Q: What does DFT (r2SCAN) give for CrZn6 (Fm-3m, no. 225)?
A: The free-carrier plasma frequency is 4.20 eV, the root-mean-square Fermi velocity is 5.61 ×10⁵ m/s and the ρλ is 16.9 ×10⁻¹⁶ Ω m².

Q: What does DFT (r2SCAN) give for V2AlN (P63/mmc, no. 194)?
A: The colour parameter L* is 75, the colour parameter a* is 2, the b* (CIELAB color) is -2 and the chroma C* is 3.